When C3H5AgOS2 (P21/c) is calculated with r2SCAN+rVV10, the rms displacement along one axis at 298 K (Ag) is 0.173 Å, the rms displacement along one axis at 298 K (H) is 0.242 Å, the rms displacement along one axis at 298 K (C) is 0.157 Å, the rms displacement along one axis at 298 K (O) is 0.158 Å and the rms displacement along one axis at 298 K (S) is 0.150 Å.

When GeNTe (No. 12) is calculated with r2SCAN+rVV10 (remark: has imaginary modes), the most imaginary phonon frequency is -87 cm-1 and the highest phonon frequency is 2375 cm-1.